{"formula": "Br₃Cl₃La₂", "sg": "Pm, monoclinic", "case": "+3.6% shear strain between [010] and [001]", "xc": "GGA-PBEsol", "harmonic average of the effective mass of holes over crystal directions [m0]": 0.845, "E_strain [meV atom⁻¹]": 2.867, "shearing stress (τ) [GPa]": 0.917}
{"formula": "La₂O₂Se (lanthanum oxyselenide)", "sg": "P3̄m1, trigonal", "case": "+2% uniaxial strain along [0001], other dimensions held", "xc": "LDA", "harmonic average of the effective mass of holes over crystal directions [m0]": 0.919}
{"formula": "quartz-type gallium phosphate", "case": "+1.5% biaxial strain in the (0001) plane, other dimensions held", "xc": "GGA-PBE", "remark": "doubtful: the differences between the cells may be largely numerical noise or rounding", "harmonic average of the effective mass of holes over crystal directions [m0]": 5.715}
{"formula": "Ge₂SeTe", "sg": "Pmn2₁, orthorhombic", "case": "+3.38% shear strain between [001] and [010]", "xc": "r²SCAN", "harmonic average of the effective mass of holes over crystal directions [m0]": 0.207}
{"formula": "In2GaBAs4", "sg": "I-4", "case": "+2% biaxial strain in the (100) plane", "xc": "AM05", "harmonic average of the effective mass of holes over crystal directions [m0]": 0.064}
{"formula": "Ga₂InO₆Y", "sg": "P3̄m1, trigonal", "xc": "SCAN", "harmonic average of the effective mass of holes over crystal directions [m0]": 2.027}
{"formula": "ScGa3O6", "sg": "P-3m1", "xc": "GGA-PBE", "harmonic average of the effective mass of holes over crystal directions [m0]": 0.694}
{"formula": "GeN₃O₂Y₃", "sg": "Fmm2, orthorhombic", "case": "on the lattice of La3GeN3O2", "xc": "revTPSS", "remark": "doubtful: a control may not isolate what it is meant to, or may not be quite as described", "harmonic average of the effective mass of holes over crystal directions [m0]": 1.625}